DFT results

crystal  space group  method  remark  formation energy per atom [eV per atom]  experiment
Zr₂AlIn  No. 139  BEEF-vdW  -  -0.34  -
Sr₂IrAgC  No. 123  MS0  doubtful: it includes the strain energy of another functional's geometry  -0.14  -
Cs₂Mg₄Se₃S  No. 38  optB86b-vdW  doubtful: it includes the strain energy of another functional's geometry  -1.03  -
SrAg₂P₂  No. 139  HSE  doubtful: it includes the strain energy of another functional's geometry  -0.48  -
Cu₅Si  No. 65  SevenNet-0 (machine-learned potential)  -  -0.05  -
WMo₅N₃  No. 156  GGA-PBEsol  -  -0.35  -
InGa₂Te₂  No. 160  GGA-PBEsol  -  -0.19  -
Nb₃NiMo₄  No. 123  HSE  -  0.03  -
GaAlP₂  No. 160  RPA@r²SCAN  -  -0.67  -
Be₂Zn₂TeSe₃  No. 6  r²SCAN  -  -0.74  -
ScHf₃Nb₂  No. 189  MACE-MPA-0 (machine-learned potential)  -  0.11  -
Al₅N₂As₃  No. 119  GGA-PBEsol  -  -0.58  -
Cs2TeBr4I2  I4/mmm  WC  doubtful: it includes the strain energy of another functional's geometry  -1.15  -
Cu₂CdGeS₂Se₂  No. 42  r²SCAN  -  -0.47  -
TiNb₂Rh₃  No. 123  r²SCAN  -  -0.59  -
Sc2ZrZn3  P4/mmm  GGA-PBEsol  -  -0.35  -
SrBaNI  P-6m2  r²SCAN  -  -1.36  -
ZnAl2SiN4  Pm  r²SCAN  -  -1.22  -
Mg₅STe₄  No. 119  r²SCAN  -  -1.15  -
Pd₂AgCu₃  No. 123  r²SCAN+SOC  -  -0.07  -
CaCdGe  No. 129  HSE  -  -0.47  -
Mg₃Hf₂ZrIr₃In₃  No. 44  GGA-PBEsol  -  -0.46  -
NbPt3  Pm-3m  HSE  -  -0.63  -
alpha-W2C  P-3m1  HSE  doubtful: it includes the strain energy of another functional's geometry  0.05  formation enthalpy = -26.4 kJ/mol (298 K)
Ti4PdAu  Cmmm  GGA-PBEsol  -  -0.41  -
ScTiB₄  No. 191  WC  doubtful: it includes the strain energy of another functional's geometry  -1.04  -
BaZn  No. 221  MS2  -  -0.08  -
CaSrBiAsO₆  No. 146  SCAN  doubtful: it includes the strain energy of another functional's geometry  -2.16  -
MgTiAuLi  No. 216  PET-MAD-S 1.6 (machine-learned potential)  -  -0.30  -
Sr₂AuN  No. 166  GGA-PBEsol  -  -0.64  -
Ag2SrSnCl6  R3  MACE-MPA-0 (machine-learned potential)  -  -1.33  -
Sr₄TeSe₃  No. 166  r²SCAN+D3(BJ)-ATM+SOC  -  -2.31  -